We ran PBEsol+DMFT on WC-type MoP (+3.6% [11-20]/[0001] shear strain) and found that its max. long-lived d moment (PM state) is 0.081 μ_B, its maximum instantaneous local moment of a d shell is 1.716 μ_B and its m*/m_band is 1.090. When Ta2NbSiC4 [P3m1] is calculated with PBEsol+DMFT, the max. long-lived d moment (PM state) is 0.106 μ_B, the maximum instantaneous local moment of a d shell is 1.648 μ_B and the m*/m_band is 1.022. When SrCr2C2 [I4/mmm, tetragonal] (+1% (001) biaxial strain, out-of-plane dimension fixed) is calculated with PBEsol+DMFT, the max. long-lived d moment (PM state) is 0.568 μ_B, the maximum instantaneous local moment of a d shell is 1.965 μ_B and the m*/m_band is 1.498. We ran PBEsol+DMFT on ZrTiC2 [Pmmn, orthorhombic] and found that its max. long-lived d moment (PM state) is 0.000 μ_B, its maximum instantaneous local moment of a d shell is 1.475 μ_B and its m*/m_band is 1.022. We ran PBEsol+DMFT on PtNi2Si3 [P4/mmm, tetragonal] and found that its max. long-lived d moment (PM state) is 0.028 μ_B, its maximum instantaneous local moment of a d shell is 0.955 μ_B and its m*/m_band is 1.056. When MoPt3Zn2 [P4/mmm] is calculated with PBEsol+DMFT, the max. long-lived d moment (PM state) is 0.154 μ_B, the maximum instantaneous local moment of a d shell is 1.788 μ_B and the m*/m_band is 1.067. When Ni5SbTe2 [I4/mmm, tetragonal] is calculated with PBEsol+DMFT, the max. long-lived d moment (PM state) is 0.106 μ_B, the maximum instantaneous local moment of a d shell is 0.996 μ_B and the m*/m_band is 1.465. When W2AlRh [Pmm2, orthorhombic] is calculated with PBEsol+DMFT, the max. long-lived d moment (PM state) is 0.052 μ_B, the maximum instantaneous local moment of a d shell is 1.245 μ_B and the m*/m_band is 1.026. When V3In [Pm-3n, cubic] (cell parameters taken from Ta3In) is calculated with PBEsol+DMFT, the max. long-lived d moment (PM state) is 1.379 μ_B, the maximum instantaneous local moment of a d shell is 2.410 μ_B and the m*/m_band is 2.574. We ran PBEsol+DMFT on WMnFeAl [F-43m] (-1% biaxial strain in the (001) plane) and found that its max. long-lived d moment (PM state) is 0.084 μ_B, its maximum instantaneous local moment of a d shell is 1.766 μ_B and its m*/m_band is 1.233. When CoSi [Pnma, orthorhombic] is calculated with PBEsol+DMFT, the max. long-lived d moment (PM state) is 0.184 μ_B, the maximum instantaneous local moment of a d shell is 1.337 μ_B and the m*/m_band is 1.433. We ran PBEsol+DMFT on rhombohedral BiFeO3 [R3c, rhombohedral] (uniaxial [0001] strain of -1%) and found that its max. long-lived d moment (PM state) is 4.684 μ_B and its maximum instantaneous local moment of a d shell is 4.713 μ_B. When Na2Rh [Fm-3m] is calculated with PBEsol+DMFT, the max. long-lived d moment (PM state) is 0.965 μ_B and the maximum instantaneous local moment of a d shell is 1.056 μ_B. We ran PBEsol+DMFT on Hf2Co [I4/mcm] and found that its max. long-lived d moment (PM state) is 0.135 μ_B, its maximum instantaneous local moment of a d shell is 1.433 μ_B and its m*/m_band is 1.119. We ran PBEsol+DMFT on NbV2C [Cmcm] and found that its max. long-lived d moment (PM state) is 0.138 μ_B, its maximum instantaneous local moment of a d shell is 1.785 μ_B and its m*/m_band is 1.192. We ran PBEsol+DMFT on full-Heusler MnCo2Al (biaxially strained by +1.6% in the (001) plane) and found that its max. long-lived d moment (PM state) is 3.245 μ_B and its maximum instantaneous local moment of a d shell is 3.467 μ_B. We ran PBEsol+DMFT on Au3Pd [P63/mmc] and found that its max. long-lived d moment (PM state) is 0.000 μ_B, its maximum instantaneous local moment of a d shell is 0.625 μ_B and its m*/m_band is 1.014. When CaPtNiSi2 [I-4m2, tetragonal] is calculated with PBEsol+DMFT, the max. long-lived d moment (PM state) is 0.086 μ_B, the maximum instantaneous local moment of a d shell is 0.979 μ_B and the m*/m_band is 1.130. When TiW2 [I4/mmm, tetragonal] is calculated with PBEsol+DMFT, the max. long-lived d moment (PM state) is 0.093 μ_B, the maximum instantaneous local moment of a d shell is 1.596 μ_B and the m*/m_band is 1.048. When LaScNi2Sn2 [P-3m1, trigonal] (at p = 3 GPa) is calculated with PBEsol+DMFT, the max. long-lived d moment (PM state) is 0.057 μ_B, the maximum instantaneous local moment of a d shell is 0.986 μ_B and the m*/m_band is 1.178. We ran PBEsol+DMFT on Ta2CuPdAl2 [C2/m] and found that its max. long-lived d moment (PM state) is 0.025 μ_B, its maximum instantaneous local moment of a d shell is 0.782 μ_B and its m*/m_band is 1.006. We ran PBEsol+DMFT on ZnRuAs [P-62m] and found that its max. long-lived d moment (PM state) is 0.067 μ_B, its maximum instantaneous local moment of a d shell is 1.422 μ_B and its m*/m_band is 1.113. We ran PBEsol+DMFT on TaRh [P4/mmm] and found that its max. long-lived d moment (PM state) is 0.056 μ_B, its maximum instantaneous local moment of a d shell is 1.253 μ_B and its m*/m_band is 1.035. When Cs2PbMnBr6 [P-3m1, trigonal] is calculated with PBEsol+DMFT, the max. long-lived d moment (PM state) is 4.874 μ_B and the maximum instantaneous local moment of a d shell is 4.887 μ_B. We ran PBEsol+DMFT on Co2PtNi [I4/mmm] (-1% biaxial strain in the (100) plane) and found that its max. long-lived d moment (PM state) is 1.212 μ_B, its maximum instantaneous local moment of a d shell is 1.766 μ_B and its m*/m_band is 2.783. When LiCaRuGa3 [R3m, rhombohedral] (biaxially strained by -0.75% in the (0001) plane) is calculated with PBEsol+DMFT, the max. long-lived d moment (PM state) is 0.144 μ_B, the maximum instantaneous local moment of a d shell is 1.455 μ_B and the m*/m_band is 1.100. We ran PBEsol+DMFT on Ta3MoGe2C2 [P3m1, trigonal] and found that its max. long-lived d moment (PM state) is 0.068 μ_B, its maximum instantaneous local moment of a d shell is 1.738 μ_B and its m*/m_band is 1.030. When Nb2Ni4Al3Ge3 [I4/mmm, tetragonal] is calculated with PBEsol+DMFT, the max. long-lived d moment (PM state) is 0.079 μ_B, the maximum instantaneous local moment of a d shell is 1.692 μ_B and the m*/m_band is 1.103. When Nb4CuAl [I422] is calculated with PBEsol+DMFT, the max. long-lived d moment (PM state) is 0.124 μ_B, the maximum instantaneous local moment of a d shell is 1.768 μ_B and the m*/m_band is 1.113. When MnCoNiTl [F-43m, cubic] (cell parameters taken from MnCoNiSn) is calculated with PBEsol+DMFT, the max. long-lived d moment (PM state) is 3.671 μ_B and the maximum instantaneous local moment of a d shell is 3.800 μ_B. When Rh3PtAl4 [Pmmm, orthorhombic] (at p = 6 GPa) is calculated with PBEsol+DMFT, the max. long-lived d moment (PM state) is 0.026 μ_B, the maximum instantaneous local moment of a d shell is 1.109 μ_B and the m*/m_band is 1.051. When PdZr2 [I4/mcm] is calculated with PBEsol+DMFT, the max. long-lived d moment (PM state) is 0.000 μ_B, the maximum instantaneous local moment of a d shell is 0.813 μ_B and the m*/m_band is 1.003.